Calculations on ScNi5Al4 (P4/mmm) with r2SCAN yield a minimum nickel–aluminum bond distance d_min of 2.45 Å and a minimum scandium–nickel bond distance d_min of 2.75 Å. With r²SCAN shifted to the HSE06 gap, we obtain for Rb4Nd3ErO8 (R-3m, rhombohedral) (remark: 4f levels left out) a lowest photon energy with direct absorption coefficient α_dir ≥ 1 μm⁻¹ of 4.91 eV, a calculated energy difference ΔE (absorption onset minus band gap) of 0.09 eV, a lowest photon energy with direct absorption coefficient α_dir ≥ 10 μm⁻¹ of 5.34 eV, a linear absorption coefficient (direct transitions, 589 nm) of 0.00 per μm and an ideal PCE at 0.5 μm absorber thickness (direct transitions only) of 0.0 %. With r2SCAN, we obtain for Sr2Pd3AuZn4 (P-4m2) an interband ε2 at 0.5 eV of 82, an interband ε2 at 0.75 eV of 52, an interband ε2 at 1 eV of 49, an interband ε2 at 1.25 eV of 27, an interband ε2 at 1.5 eV of 24 and an interband ε2 at 2 eV of 11. With r²SCAN+rVV10, we obtain for CaAcPTe (R3m, rhombohedral) an ab-plane hole mass of 0.82 m0 and a m*h,∥c of 0.69 m0. With r2SCAN, we obtain for Rb2U3O8(IO3)4 (P-1, triclinic) a C44 of 17.1 GPa, a C55 of 19.4 GPa, a C66 of 15.1 GPa, a C14 of -4.5 GPa, a C15 of -6.0 GPa and a C16 of 4.6 GPa. Calculations on NaGaBr2 (P4/mmm, tetragonal) with r²SCAN+rVV10 yield a minimum gallium–bromine bond distance d_min of 3.03 Å and a minimum sodium–bromine bond distance d_min of 3.03 Å. Calculations on Rb2Ga2P2S9 (Pmn21) with r²SCAN+rVV10 shifted to the HSE06 gap yield a refractive index in the long-wavelength limit of 2.09, a high-frequency dielectric constant of 4.36, a real part of the complex refractive index at 589 nm of 2.17, a long-wavelength birefringence of 0.046, a birefringence at 589 nm of 0.057 and an Abbe coefficient of 19. With r2SCAN, we obtain for Mg2Pt4Zn3 (C2/m, monoclinic) a CIELAB lightness L* of 81, a redness (a*) of -1, a CIELAB yellow-blue coordinate b* of 5 and a CIELAB chroma C* of 5.